Computed values

Crystal & Symmetry & System & Theory & Remark & Result \\
\hline
Y4Zn3In intermetallic & No. 166 & - & r²SCAN & - & shear modulus μ 37 GPa; Young modulus 92 GPa \\
Mn6Si2B & P-62m & - & GGA-PBEsol & the magnetic order is undecided & largest site-resolved magnetic moment 1.80 Bohr magnetons; saturation magnetization 0.00 T; absolute spin polarisation at the Fermi level 0.00 %; min(E_non-FM) − EFM -2 meV per magnetic atom \\
terbium bismuth sulfide TbBi3S6 & No. 11 & - & r²SCAN+rVV10 & - & density 6.48 g/cc; formation energy ΔEcp relative to the most competing phases 17 meV/atom \\
lithium lead nickel oxide LiPb2NiO6 & No. 1 & - & r²SCAN & - & heat of formation -1.18 eV/atom \\
Rh6CuAl5 intermetallic & No. 65 & - & r²SCAN & - & atomic volume 13.1 Å³ per atom \\
CaAs2P & No. 2 & - & r²SCAN & - & theoretical band gap 0.00 eV \\
mercury zinc iron selenide Hg8Zn3FeSe12 & No. 1 & - & r²SCAN+rVV10 & - & largest site-resolved magnetic moment 3.31 Bohr magnetons; saturation magnetization 0.00 T; min(E_non-FM) − EFM -5 meV per magnetic atom \\
Ca2Ni3Ge2 & Pmma & - & r²SCAN & - & atomic volume 17.8 Å³ per atom \\
Ti3CBi & Pm-3m & - & r²SCAN+rVV10 & - & atomic volume 15.7 Å³ per atom \\
ordered AlAs0.5P0.5 & No. 115 & - & r²SCAN, from the elastic constants & - & longitudinal sound velocity vl (polycrystalline average) 6.94 km/s; transverse elastic wave velocity vt of the polycrystalline material 3.97 km/s; Debye temperature (TD) derived from the elastic tensor 467 K \\
Sc6SiS5 & No. 12 & - & r²SCAN & - & elongation of the Wulff shape 1; flatness of the equilibrium crystal shape 1.002; area fraction of the dominant facet family in the Wulff shape 67 %; average surface energy γ_avg of the Wulff particle 0.69 J m-2; formation energy ΔEf for a 5 nm crystallite -1.799 eV/atom; Wadell sphericity of the Wulff polyhedron 0.81 \\
lanthanum cobalt germanide LaCoGe3 & No. 107 & - & r²SCAN+rVV10 & - & density 7.52 g/cc; formation energy ΔEcp relative to the most competing phases -57 meV/atom; E_coh 4.88 eV/atom; DOS at the Fermi level 0.35 per eV per atom \\
ordered YBi2Ta0.75Nb0.25O7 & No. 10 & - & r²SCANh & - & magnetization M 0.00 μB/atom \\
Sc3SiN2 & P63/mmc & - & GGA-PBEsol & - & density 3.92 g/cc; formation energy ΔEcp relative to the most competing phases 66 meV/atom; DOS at the Fermi level 0.19 per eV per atom \\
iron aluminum silicide Fe3AlSi2 & No. 123 & Ne at an interstitial site & r²SCAN & - & interstitial neon binding energy -8.03 eV; relaxation volume of one Ne interstitial 22.2 Å³; ΔM_tot of the cell on adding one Ne atom 4.34 Bohr magnetons \\
BaCdAl4O8 & Imm2 & - & the study of doping limits (r²SCAN, against HSE06's band edges) & - & upper limit of the Fermi level under n-type doping, measured down from the CBM 0.50 eV \\